r2SCAN predicts that an O atom (of a hydroxyl; neighbours Zn at 2.08 Å (which has 4 O), Zn at 2.13 Å (4 O), In at 2.17 Å (5 O); H at 0.971 Å; 0.97 Å from the defect) at interstitial H (charge -1; as a hydroxyl; nearest metals Zn at 2.5 Å, In at 2.6 Å, Zn at 2.6 Å, In at 3.0 Å and Zn at 3.0 Å) in InGaZnO₄ in a low-density amorphous state at 4.75 g/cm³ (remark: not checked against measurements; a learned potential made the glass; it may ionize in a larger cell; metals trap two of the electrons, and in HSE06 such forms are almost never as stable as charge +1; without the cell's charged background, about 0.2 eV higher per unit of positive charge; with the core hole its sign may differ) has an O 1s binding energy shift in the initial-state approximation, relative to the O mean in the pristine film of 1.14 eV and a defect-induced initial-state shift in the O 1s binding energy of the same atom of 1.43 eV.

r2SCAN gives an O atom (bonded to 1 In and 2 Ga; 2.74 Å from the defect) at an O vacancy holding two H (charge +2; as one H on metal and a hydroxyl; the missing O was bonded to 1 In, 2 Ga and 1 Zn; nearest metals Zn at 1.8 Å, In at 2.0 Å, Ga at 2.4 Å, Ga at 2.8 Å and Ga at 3.2 Å) in amorphous In-Ga-Zn oxide (In:Ga:Zn = 1:2:1) (remark: not checked against measurements; a learned potential made the glass; includes a lasting rearrangement of the glass; without the cell's charged background, about 0.2 eV higher per unit of positive charge; with the core hole its sign may differ) an O 1s binding energy shift in the initial-state approximation, relative to the O mean in the pristine film of 0.18 eV and a defect-induced initial-state shift in the O 1s binding energy of the same atom of 0.30 eV.

r2SCAN gives an O atom (bonded to 3 In and 1 Ga; 2.73 Å from the defect) at an O vacancy holding one H (charge +1; as H on metal; the missing O was bonded to 2 In and 1 Ga; nearest metals Ga at 1.7 Å, In at 2.2 Å, In at 2.3 Å, Zn at 2.7 Å and Zn at 3.5 Å) in amorphous In-Ga-Zn oxide (In:Ga:Zn = 4:2:3) (remark: not checked against measurements; a learned potential made the glass; without the cell's charged background, about 0.2 eV higher per unit of positive charge; with the core hole its sign may differ) an O 1s binding energy shift in the initial-state approximation, relative to the O mean in the pristine film of 0.68 eV and a defect-induced initial-state shift in the O 1s binding energy of the same atom of -0.12 eV.

r2SCAN predicts that an O atom (bonded to 3 In and 1 Zn; 2.79 Å from the defect) at interstitial H (charge +1; as a hydroxyl; nearest metals Zn at 2.4 Å, In at 2.6 Å, Zn at 2.6 Å, Ga at 2.7 Å and In at 2.8 Å) in amorphous multicomponent oxide with In, Ga and Zn cations in a mole ratio of 2:1:1 (remark: not checked against measurements; a learned potential made the glass; includes a lasting rearrangement of the glass; without the cell's charged background, about 0.2 eV higher per unit of positive charge; with the core hole its sign may differ) has an O 1s binding energy shift in the initial-state approximation, relative to the O mean in the pristine film of 0.08 eV and a defect-induced initial-state shift in the O 1s binding energy of the same atom of 0.00 eV.

r2SCAN predicts that an O atom (neighbours Ga at 1.84 Å (which has 4 O), Zn at 2.01 Å (3 O), Zn at 2.10 Å (4 O), In at 2.21 Å (6 O); 3.74 Å from the defect) at an O vacancy (charge +2; the missing O was bonded to 3 In and 1 Zn; nearest metals In at 2.1 Å, In at 2.2 Å, Zn at 2.4 Å, In at 2.8 Å and Zn at 3.5 Å) in amorphous multicomponent oxide with In, Ga and Zn cations in a mole ratio of 1:1:2 (remark: not checked against measurements; a learned potential made the glass; includes a lasting rearrangement of the glass; without the cell's charged background, about 0.2 eV higher per unit of positive charge; with the core hole its sign may differ) has an O 1s binding energy shift in the initial-state approximation, relative to the O mean in the pristine film of -0.03 eV and a defect-induced initial-state shift in the O 1s binding energy of the same atom of -0.65 eV.

r2SCAN gives an O atom (bonded to 4 In; 3.16 Å from the defect) at an O vacancy (charge +2; the missing O was bonded to 1 In and 3 Zn; nearest metals Zn at 2.2 Å, Zn at 2.6 Å, In at 2.7 Å, Zn at 2.7 Å and Zn at 3.3 Å) in amorphous In-Ga-Zn oxide (In:Ga:Zn = 3:1:1) (remark: not checked against measurements; a learned potential made the glass; without the cell's charged background, about 0.2 eV higher per unit of positive charge; with the core hole its sign may differ) an O 1s binding energy shift in the initial-state approximation, relative to the O mean in the pristine film of 0.05 eV and a defect-induced initial-state shift in the O 1s binding energy of the same atom of -0.12 eV.

r2SCAN gives an O atom (bonded to 3 In; 2.77 Å from the defect) at an O vacancy holding one H (charge -1; as H on metal; the missing O was bonded to 3 In and 1 Zn; nearest metals Ga at 1.7 Å, In at 1.7 Å, In at 2.5 Å, In at 2.9 Å and Zn at 3.2 Å) in amorphous multicomponent oxide with In, Ga and Zn cations in a mole ratio of 4:1:1 (remark: not checked against measurements; a learned potential made the glass; metals trap two of the electrons, and in HSE06 such forms are almost never as stable as charge +1; without the cell's charged background, about 0.2 eV higher per unit of positive charge; with the core hole its sign may differ) an O 1s binding energy shift in the initial-state approximation, relative to the O mean in the pristine film of -0.71 eV and a defect-induced initial-state shift in the O 1s binding energy of the same atom of -0.03 eV.

r2SCAN gives an O atom (bonded to 4 Zn; 2.91 Å from the defect) at interstitial H (charge +1; as a hydroxyl; nearest metals Zn at 2.3 Å, Zn at 2.3 Å, Zn at 2.5 Å, Zn at 2.5 Å and In at 2.6 Å) in a-InZnO (In:Zn = 1:3) (remark: not checked against measurements; a learned potential made the glass; without the cell's charged background, about 0.2 eV higher per unit of positive charge; with the core hole its sign may differ) an O 1s binding energy shift in the initial-state approximation, relative to the O mean in the pristine film of 0.07 eV and a defect-induced initial-state shift in the O 1s binding energy of the same atom of 0.14 eV.

r2SCAN predicts that an O atom (bonded to 1 Ga and 3 Zn; 3.55 Å from the defect) at interstitial H (charge -1; as H on metal; nearest metals Ga at 1.6 Å, Ga at 2.3 Å, Zn at 2.6 Å, Zn at 3.1 Å and Zn at 3.3 Å) in amorphous multicomponent oxide with In, Ga and Zn cations in a mole ratio of 1:3:6 (remark: not checked against measurements; a learned potential made the glass; usually not the lowest form at this charge; without the cell's charged background, about 0.2 eV higher per unit of positive charge; with the core hole its sign may differ) has an O 1s binding energy shift in the initial-state approximation, relative to the O mean in the pristine film of 0.02 eV and a defect-induced initial-state shift in the O 1s binding energy of the same atom of -0.09 eV.

r2SCAN gives an O atom (bonded to 1 Ga and 2 Zn; to 1 Ga and 3 Zn without the defect; 3.19 Å from the defect) at an O vacancy holding two H (charge 0; as two H on metals; the missing O was bonded to 2 Ga and 1 Zn; nearest metals Ga at 1.8 Å, Zn at 2.0 Å, Zn at 2.5 Å, Zn at 2.6 Å and Zn at 3.5 Å) in a-GaZnO (Ga:Zn = 1:2) (remark: not checked against measurements; a learned potential made the glass; includes a lasting rearrangement of the glass; with the core hole its sign may differ) an O 1s binding energy shift in the initial-state approximation, relative to the O mean in the pristine film of -0.47 eV and a defect-induced initial-state shift in the O 1s binding energy of the same atom of -0.39 eV.

r2SCAN gives an O atom (bonded to 1 In and 3 Zn; 3.38 Å from the defect) at an O vacancy (charge +2; the missing O was bonded to 3 In and 1 Zn; nearest metals In at 2.3 Å, Zn at 2.5 Å, In at 2.7 Å, In at 3.2 Å and In at 3.3 Å) in a-InZnO (In:Zn = 1:2) (remark: not checked against measurements; a learned potential made the glass; without the cell's charged background, about 0.2 eV higher per unit of positive charge; with the core hole its sign may differ) an O 1s binding energy shift in the initial-state approximation, relative to the O mean in the pristine film of 0.19 eV and a defect-induced initial-state shift in the O 1s binding energy of the same atom of 0.27 eV.

r2SCAN gives an O atom (bonded to 4 In; 3.05 Å from the defect) (the higher in shift of 2 such) at an O vacancy holding two H (charge +2; as one H on metal and a hydroxyl; the missing O was bonded to 3 In; nearest metals In at 1.8 Å, In at 2.2 Å, In at 2.3 Å, In at 3.7 Å and In at 3.7 Å) in amorphous In-Ga oxide (In:Ga = 3:1) (remark: not checked against measurements; a learned potential made the glass; without the cell's charged background, about 0.2 eV higher per unit of positive charge; with the core hole its sign may differ) an O 1s binding energy shift in the initial-state approximation, relative to the O mean in the pristine film of 0.47 eV and a defect-induced initial-state shift in the O 1s binding energy of the same atom of 0.36 eV.

r2SCAN gives an O atom (bonded to 2 Ga and 2 Zn; to 1 In and 2 Zn without the defect; 2.82 Å from the defect) at interstitial H (charge -1; as H on metal; nearest metals In at 1.8 Å, Zn at 2.2 Å, Zn at 2.9 Å, Zn at 2.9 Å and Ga at 3.1 Å) in amorphous multicomponent oxide with In, Ga and Zn cations in a mole ratio of 1:3:2 (remark: not checked against measurements; a learned potential made the glass; usually not the lowest form at this charge; includes a lasting rearrangement of the glass; without the cell's charged background, about 0.2 eV higher per unit of positive charge; with the core hole its sign may differ) an O 1s binding energy shift in the initial-state approximation, relative to the O mean in the pristine film of -0.41 eV and a defect-induced initial-state shift in the O 1s binding energy of the same atom of 0.21 eV.

r2SCAN predicts that an O atom (bonded to 3 In and 1 Ga; 2.60 Å from the defect) at an O vacancy holding one H (charge +1; as H on metal; the missing O was bonded to 3 In and 1 Ga; nearest metals In at 2.1 Å, Ga at 2.1 Å, In at 2.4 Å, In at 2.6 Å and In at 3.3 Å) in amorphous In-Ga oxide (In:Ga = 2:1) (remark: not checked against measurements; a learned potential made the glass; without the cell's charged background, about 0.2 eV higher per unit of positive charge; with the core hole its sign may differ) has an O 1s binding energy shift in the initial-state approximation, relative to the O mean in the pristine film of 0.30 eV and a defect-induced initial-state shift in the O 1s binding energy of the same atom of -0.09 eV.

r2SCAN predicts that an O atom (bonded to 4 In; 2.70 Å from the defect) at interstitial H (charge +1; as a hydroxyl; nearest metals In at 2.7 Å, In at 2.7 Å, In at 2.8 Å, In at 3.1 Å and In at 3.3 Å) in a-In₂O₃ (remark: not checked against measurements; a learned potential made the glass; includes a lasting rearrangement of the glass; without the cell's charged background, about 0.2 eV higher per unit of positive charge; with the core hole its sign may differ) has an O 1s binding energy shift in the initial-state approximation, relative to the O mean in the pristine film of 0.09 eV and a defect-induced initial-state shift in the O 1s binding energy of the same atom of 0.02 eV.